First-principles data

clean W(110), reaction [C7H5O2]* + Hf(NMe2)4 → NMe2* + [C7H5O2]Hf(NMe2)3* (Hf(NMe2)4 = tetrakis(dimethylamido)hafnium) at a full inhibitor layer of benzoic acid (bound by PhCOOH → C7H5O2* + ½ H2; 2.0 per nm²), in-plane cell area 1.48 nm², pressure of the gas 10 Pa by transition-state theory on r2SCAN+rVV10 (remark: not checked against measurements; with estimated vibrations) -> log10 of the site-normalized net reaction rate in s⁻¹ at 150 °C, with competing channels neglected -24.7, log10 of the site-normalized net reaction rate in s⁻¹ at 250 °C, with competing channels neglected -21.3, log10 of the site-normalized net reaction rate in s⁻¹ at 350 °C, with competing channels neglected -19.0
a-HfO2 with a surface OH coverage of 6.7 per nm², reaction C2H3O2* + H2O → AcOH + OH* at a full inhibitor layer of acetic acid (bound by AcOH + OH* → C2H3O2* + H2O; 6.7 per nm²), simulation cell cross-section 1.19 nm² by r2SCAN+rVV10 (remark: this method missed its lab check on layers' densities and losses; a lower path may exist; an unconfirmed saddle; one patch of a glass that a learned potential made; the top comes before the co-reactant splits) -> activation barrier from the adsorbed state 1.17 eV, transition-state energy referenced to the reactants at infinite separation 0.53 eV